First-principles data

[vdW-DF2] Cd7SnS2Se6 (P1, triclinic), neutral cadmium monovacancy (site 5 of 7), relative to the pure elements, supercell of 32 atoms (remark: doubtful: it includes the strain energy of another functional's geometry): formation energy E_f = 0.84 eV
[AM05] Ti4BiN2S (P-6m2, hexagonal), neutral antisite titanium on the bismuth sublattice, relative to the pure elements, supercell of 32 atoms (remark: doubtful: it includes the strain energy of another functional's geometry): formation energy E_f = 0.34 eV